Computed values

- α-Al2O3 [R-3c], C on Al's site next to interstitial H, charge -1, spin 1/2, about C1 symmetry, nucleus: Al with 6 O at 1.84 to 2.13 Å, 3.08 Å from the atom with the most spin: r2SCAN on HSE06 geometries (remark: this charge is never the stable one) ²⁷Al quadrupolar coupling constant 4.97 MHz, spin density integrated over the atom's Voronoi cell 0.004 electrons